DFT results

According to PBEsol+D3(BJ), Cs2P2SO5 (Imm2) (remark: doubtful: the cell and its end members may not have kept one structure) has a ΔE_mix vs. Immm CsPS3 and Immm CsPO3 of 35.85 meV per atom. At the r2SCAN+D3(BJ) level, CsPSO2 (Immm) (remark: doubtful: it includes the strain energy of another functional's geometry) shows a ΔE_mix vs. Immm CsPS3 and Immm CsPO3 of 83.42 meV per atom.